Calculated properties

## trigonal SnHfS₂Se₂ (P3m1, No. 156)
LDA results
calculated smallest valence-to-conduction band gap at the same k-point: 1.185 eV

## GeSb2S2Te2 (R3m)
LDA results
calculated smallest valence-to-conduction band gap at the same k-point: 0.612 eV

## SnSiO4 (C2)
PBEsol0 results
calculated Eg: 5.3 eV

## orthorhombic Nb₂W (Fmmm, No. 69)
GGA-PBEsol results
density ρ: 12.20 g cm⁻³
average nearest-neighbor distance: 2.760 Å
lattice parameter a: 3.211 Å
unit-cell edge length b: 4.560 Å
c-axis lattice parameter: 13.74 Å
mean bond length between the Nb site and its 8 nearest neighbours: 2.802 Å